The reaction [C4H11O3Si]* + Mo(CO)6 → [C4H11O3Si]Mo(CO)5* + CO at a full inhibitor layer of butyltrihydroxysilane (bound by Si(nBu)(OH)3 → SiC4H11O3* + ½ H2; 5.4 per nm²) on bare W(110) (1.48 nm² cell) was studied in optB88-vdW//r2SCAN+rVV10 (remark: not checked against measurements; from a constrained structure, not a true saddle), where its TS energy relative to separated reactants equals 4.01 eV and its activation energy from the adsorbed state equals 4.58 eV. The reaction O-H* + HfCl4 → O-HfCl3* + HCl at a full inhibitor layer of trimethoxy(phenyl)silane (bound by SiPh(OMe)3 + H* → SiC8H11O2* + CH4O; 2.5 per nm²), less one molecule per cell, on amorphous HfO2 surface with an OH density of 6.7 nm⁻² (slab cell with a surface area of 1.19 nm²) was studied in optB88-vdW//r2SCAN+rVV10 (remark: not checked against measurements; one patch of a glass that a learned potential made; the reference layer relaxed to a lower form), where its TS energy relative to separated reactants equals -0.73 eV, its activation energy from the adsorbed state equals 1.74 eV, its ETS(inhibited) − ETS(uninhibited), each at its best site equals 0.76 eV, its reaction energy from the separated reactants to the adsorbed products equals -1.74 eV and its reaction energy to the fully separated products, referenced to the separated reactants equals -1.26 eV. Within r2SCAN on r2SCAN+rVV10 geometries, the reaction Si-O + HF → Si-F + H-O of one molecule with one Si-O bond in ordinary-density a-SiO2 constructed with a bond-switching algorithm (for one representative 1.63 Å Si–O bond, attacked Si coordinated by 4 O, leaving O by 2 Si, Si–O–Si angle 130°) (remark: barely checked against measurements; the glass is a bond-switching model; probably about 0.2 eV too low, to judge by coupled cluster on molecules) is found to have an ETS (vs. free gas + empty glass) of 1.18 eV and a reaction barrier measured from the molecule's most stable state beside the bond of 1.55 eV. The reaction MoO2Cl2 → MoOCl2* + O* at a full inhibitor layer of bis(dimethylamino)dimethylsilane (bound by SiMe2(NMe2)2 → SiC6H17N2* + ½ H2; 1.9 per nm²) on clean Ru(0001) surface (slab cell with a surface area of 1.57 nm²) was studied in r2SCAN+rVV10 (remark: not checked against measurements; the inhibitors move aside, over an unknown barrier; the top may be a constrained point on the way into the layer), where its TS energy relative to separated reactants equals -0.92 eV and its ETS(inhibited) − ETS(uninhibited), each at its best site equals 2.14 eV. The reaction O-H* + Mo(MeCp)(CO)2(NO) → O-Mo(CO)2(NO)* + MeCpH (Mo(MeCp)(CO)2(NO) = dicarbonyl(methylcyclopentadienyl)(nitrosyl)molybdenum) at a full inhibitor layer of bis(dimethylamino)dimethylsilane (bound by SiMe2(NMe2)2 + H* → SiC4H12N* + C2H7N; 1.8 per nm²), less one molecule per cell, on amorphous Al2O3 surface with an OH density of 7.2 nm⁻² (slab cell with a surface area of 1.11 nm²) was studied in optB88-vdW//r2SCAN+rVV10 (remark: not checked against measurements; one patch of a glass that a learned potential made; the slab has a lower form), where its TS energy relative to separated reactants equals 0.24 eV, its activation energy from the adsorbed state equals 1.45 eV, its ETS(inhibited) − ETS(uninhibited), each at its best site equals 0.24 eV, its reaction energy from the separated reactants to the adsorbed products equals -0.12 eV and its reaction energy to the fully separated products, referenced to the separated reactants equals 0.50 eV. The reaction Ru(chd)(CO)3 → Ru(chd)(CO)2* + CO* (Ru(chd)(CO)3 = tricarbonyl(1,3-cyclohexadiene)ruthenium) at a full inhibitor layer of acetylacetone (enol) (bound by Hacac → C5H7O2* + ½ H2; 3.4 per nm²) on pristine (100) surface of TiN (slab cell with a surface area of 1.78 nm²) was studied in optB88-vdW//r2SCAN+rVV10 (remark: not checked against measurements; from a constrained structure, not a true saddle), where its TS energy relative to separated reactants equals 2.69 eV and its ETS(inhibited) − ETS(uninhibited), each at its best site equals 3.43 eV. The reaction C4H11OSi* + H2 → SiMe3(OMe) + H* at a full inhibitor layer of methoxytrimethylsilane (bound by SiMe3(OMe) → SiC4H11O* + ½ H2; 2.6 per nm²) on bare Mo(110) (1.54 nm² cell) was studied in optB88-vdW//r2SCAN+rVV10 (remark: r2SCAN+rVV10 missed its lab check on layers' densities and losses; a barrierless path may exist; a higher saddle may lie on the way; a lower path may exist; the saddle covers only part of the step), where its TS energy relative to separated reactants equals 0.26 eV and its largest step barrier relative to a minimum on the path equals 1.63 eV. The reaction AcOH → OAc* + H* (by O-H scission, with further changes of bonds; AcOH = acetic acid) on clean C54-TiSi2(001) surface (slab cell with a surface area of 1.57 nm²) was studied in rev-vdW-DF2//r2SCAN+rVV10 (remark: r2SCAN+rVV10 missed its lab check on barriers; its electronic state is in doubt; other bonds change too; the slab has a lower form), where its TS energy relative to separated reactants equals -1.25 eV. Within HSE06-D3(BJ)//r2SCAN+rVV10, the reaction N-H* + Mo(NtBu)2(NMe2)2 → N-Mo(NtBu)2(NMe2)* + HNMe2 (Mo(NtBu)2(NMe2)2 = bis(tert-butylimido)bis(dimethylamido)molybdenum) at a full inhibitor layer of acetylacetone (enol) (bound by Hacac + NH2* → C5H7O2* + NH3; 3.4 per nm²), less one molecule per cell, on amorphous Si3N4 with 4.3 NH2 and 4.3 NH per nm² (1.16 nm² cell) (remark: not checked against measurements; from a constrained structure, not a true saddle; its edge-sharing tetrahedra may be unusually reactive; one patch of a glass that a learned potential made; the slab has a lower form) is found to have a TS energy relative to separated reactants of 2.60 eV and an ETS(inhibited) − ETS(uninhibited), each at its best site of 3.10 eV. The reaction O-H* + MoO2(acac)2 → O-MoO(OH)(acac)2* (MoO2(acac)2 = bis(acetylacetonato)dioxomolybdenum) on amorphous TiO2 surface with an OH density of 4.1 nm⁻² (slab cell with a surface area of 1.46 nm²) was studied in ωB97M-V//r2SCAN+rVV10 (remark: r2SCAN+rVV10 missed its lab check on barriers; a higher saddle may lie on the way; a lower path may exist; one patch of a glass that a learned potential made), where its TS energy relative to separated reactants equals -0.25 eV. Within rev-vdW-DF2//r2SCAN+rVV10, the reaction O-H* + Ru(EtCp)2 → O-Ru(EtCp)* + EtCpH (Ru(EtCp)2 = bis(ethylcyclopentadienyl)ruthenium) at a full inhibitor layer of (dimethylamino)trimethylsilane (bound by SiMe3(NMe2) + H* → SiC3H9* + C2H7N; 3.4 per nm²), less one molecule per cell, on amorphous InGaZnO4 surface with an OH density of 6.9 nm⁻² (slab cell with a surface area of 1.16 nm²) (remark: not checked against measurements; one patch of a glass that a learned potential made; the slab has a lower form) is found to have a TS energy relative to separated reactants of 3.53 eV, an activation energy from the adsorbed state of 4.21 eV, an ETS(inhibited) − ETS(uninhibited), each at its best site of 2.82 eV, a reaction energy from the separated reactants to the adsorbed products of 2.25 eV and a reaction energy to the fully separated products, referenced to the separated reactants of 2.41 eV. Within optB88-vdW//r2SCAN+rVV10, the reaction Ru(tmm)(CO)3 → Ru(tmm)(CO)2* + CO* (Ru(tmm)(CO)3 = tricarbonyl(trimethylenemethane)ruthenium) at a full inhibitor layer of pyridine (bound by pyridine → C5H4N* + ½ H2; 4.7 per nm²) on clean Cu(111) surface (slab cell with a surface area of 1.48 nm²) (remark: not checked against measurements; a higher saddle may lie on the way; a surface atom is drawn up, over an unknown barrier; an unconfirmed saddle) is found to have a TS energy relative to separated reactants of 1.92 eV, an activation energy from the adsorbed state of 2.53 eV and an ETS(inhibited) − ETS(uninhibited), each at its best site of 1.96 eV. The reaction Hf(NEtMe)4 → Hf(NEtMe)3* + NEtMe* (Hf(NEtMe)4 = tetrakis(ethylmethylamido)hafnium) on amorphous Ta2O5 surface with an OH density of 4.7 nm⁻² (slab cell with a surface area of 1.27 nm²) was studied in rev-vdW-DF2//r2SCAN+rVV10 (remark: r2SCAN+rVV10 missed its lab check on barriers; one patch of a glass that a learned potential made; other bonds change too; the slab has a lower form), where its TS energy relative to separated reactants equals -1.19 eV.